Q: What does PBEsol+SOC give for PbCrF6 (space group I4/m)?
A: The density of states N(E) averaged over approximately EF ± 0.2 eV is 0.943 states/eV per atom, the largest local magnetic moment (spin contribution) is 1.899 μB and the maximum absolute local orbital moment is 0.134 μB.

Q: What does PBEsol give for ordered SrMn2Si1.5Ge0.5 (space group #38) (under 2 GPa pressure)?
A: The magnetic moment is 0.76 μB/atom.